DFT results

| compound | system | theory | remark | result |
|---|---|---|---|---|
| the aqueous cleavage of the Si-Si bond of Si(OSiH3)(SiH3)2-SiH3 (a cluster model of silicon under its native oxide) by HF2⁻ | 3 further explicit waters, etchant at 1 mol/L, associative path | ωB97M-V/SMD//B3LYP-D4 | this method missed its lab check | overall free-energy barrier ΔG‡ (25 °C, largest climb from the reactants or any earlier minimum) 74.2 kJ mol⁻¹; log10 of the Eyring rate constant per bond (s⁻¹) at 25 °C and 1 M etchant -0.2; decimal logarithm of the second-order Eyring rate coefficient per bond in dm³ mol⁻¹ s⁻¹ at 25 °C and infinite dilution -0.2 |
| the aqueous cleavage of the Si-C bond of SiF3-CH2CH2SiH3 (a cluster model of SiC or SiCO) by F⁻ | 3 further explicit waters, etchant at 1 mol/L, associative path | r2SCAN-D4/SMD//B3LYP-D4 | this method missed its lab check | ΔG‡ at 25 °C (maximum rise in G from the reactants or any prior on- or off-path minimum) 106.2 kJ mol⁻¹; log10 of the Eyring rate constant per bond (s⁻¹) at 25 °C and 1 M etchant -5.8 |
| aqueous YF2(H2O)-OY(OH)2(H2O) + H3PO4 reaction (Y–O cleavage, Y2O3 cluster model) | extra explicit waters: 3, etchant: 1 M, path: new group binds to the metal first | PBE0-D3(BJ)/SMD//B3LYP-D4 | this method missed its lab check; rough, as its top isn't a saddle; the metal has fewer neighbors than in many solids, so may react far more easily than its film; the metal may hold too few waters; ωB97M-V's barriers on metals are below measured ones; forms with a further bridge, which can be much lower, were left out | overall free-energy barrier ΔG‡ (25 °C, largest climb from the reactants or any earlier minimum) 31.0 kJ mol⁻¹; log10 of the Eyring rate constant per bond (s⁻¹) at 25 °C and 1 M etchant 7.4 |
| Si–N bond cleavage by aqueous H2PO4⁻ in the silicon nitride cluster model Si(NH2)F2-NHSiH3 | with 3 extra explicit water molecules and 1 M etchant, via an associative route other than the lowest route identified | r2SCAN-D4/SMD//B3LYP-D4 | this method missed its lab check; the vibrations don't confirm a saddle; ωB97M-V's Si-N barriers are far below those from measured etch rates | overall free-energy barrier ΔG‡ (25 °C, largest climb from the reactants or any earlier minimum) 35.3 kJ mol⁻¹ |